First-principles data

L12 Ni3Ge (Pm-3m), Rh substituting for Ge, 1 in 8 by PET-OMat-S (machine-learned potential) → ΔE_sub 1.79 eV
Ge₂Sb₄S₃Te₅ (Cm), P dopant on a S site (P_S) (site 1 of 3), 1/9 substitution by r²SCAN+rVV10 → ΔE_sub 0.83 eV
In₂Si₂O₇ (indium pyrosilicate) (C2/m), Ga dopant on an In site (Ga_In), 1/8 substitution by r²SCAN+D3(BJ) → ΔE_sub -0.01 eV
PdPtGe (P31m), Al substituting for Ge (next to 6 Pd and 3 Pt), 1 in 9 by r²SCAN → ΔE_sub -1.00 eV
intermetallic Y₆RuIn₂ (P31m), Sn dopant on an In site (Sn_In), 1/6 substitution by BLYP (remark: doubtful: it includes the strain energy of another functional's geometry) → ΔE_sub -0.74 eV
AgCrP2S6 (P2/c), Hg substituting for Ag, 1 in 4 by PET-OMat-S (machine-learned potential) (remark: not the ground state; doubtful: it includes the strain energy of another functional's geometry) → ΔE_sub 0.34 eV
chalcopyrite AgGaSe2 (I-42d), Co substituting for Ag, 1 in 8 by PET-OMat-S (machine-learned potential) → ΔE_sub 0.92 eV
W2Ir5Pt (Amm2), Ag substituting for Ir (site 2 of 3), 1 in 20 by r²SCAN+SOC (remark: doubtful: it includes the strain energy of another functional's geometry) → ΔE_sub 1.93 eV
La₄MnOSe₆ (P6₃mc), S dopant on a Se site (S_Se) (5-fold site), 1/12 substitution by MS-PBEl (remark: doubtful: it includes the strain energy of another functional's geometry) → ΔE_sub -0.20 eV
Sc2Ga3AlN6 (C2/m), C substituting for N (next to 2 Al, 1 Ga and 3 Sc), 1 in 18 by N12 (remark: doubtful: it includes the strain energy of another functional's geometry) → ΔE_sub 3.65 eV
InSbSe₂ (R3̄m), Br dopant on a Se site (Br_Se), 1/14 substitution by rev-vdW-DF2 (remark: doubtful: it includes the strain energy of another functional's geometry) → ΔE_sub -0.08 eV
Na₂BeGeSe₄ (I4̄), Al dopant on a Ge site (Al_Ge), 1/4 substitution by r²SCAN → ΔE_sub -0.51 eV